Computed values

We ran DFT-PBEsol on CoAg (P-6m2) (-2% biaxial strain in the (11-20) plane) and found that its strain perpendicular to the (11-20) plane is 2.054 %. We ran PBE+D3(BJ) on BiVC2 (P63mc) ((0001) plane strained biaxially by +2.4%, remaining dimensions unchanged) and found that its ΔE vs. the undeformed cell is 16.59 meV atom⁻¹ and its mean in-plane normal stress in the tension-positive convention is 6.495 GPa. We ran DFT-PBE on CuZn2AlSe4 (I-42m) and found that its ΔE_f is -0.67 eV atom⁻¹. We ran revPBE+D3(BJ) on RbLuS2 (R-3m) (constrained to the CsLuS2 lattice) and found that its average electron effective mass is 0.53 m₀. We ran DFT-PBEsol on TaTiRe2 (P2/m) and found that its calculated E_gap is 0.00 eV. We ran DFT (LDA) on Cs2Ge2Cl3Br3 (Cm) (+0.75% shear strain between [001] and [010]) and found that its mean NN distance is 2.759 angstrom, its d_min(Cs–first shell) is 3.598 angstrom and its longest Cs–X distance (X = first-shell neighbor) is 3.861 angstrom. We ran PET-MAD-S 1.6 (machine-learned potential) on HfZr2Ta3N6 (Pmm2) and found that its volume per atom is 11.4 A^3/atom. When HfTiO4 (R-3m) is calculated with WC, the average electron effective mass is 0.98 m₀. We ran LAK on ZrTiMo2Si4 (Pmm2) (+1% uniaxial strain along [001]) and found that its near-Fermi-level density of states (DOS, window half-width ≈ 0.2 eV) is 0.518 states/eV per atom. We ran rVV10 on HfPdS4 (P2/m) and found that its lowest zone-center optical phonon frequency (negative if imaginary) is -41.88 cm⁻¹. We ran SevenNet-0 (machine-learned potential) on Cr2Tl (I4/mmm) (uniaxial strain ε = +0.5% along [001]) (remark: without LO-TO splitting) and found that its ω_max(Γ) is 197 cm⁻¹. When MgPbSe2 (R3m) is calculated with RPBE, the m_h* (harmonic average over directions) is 0.728 m₀.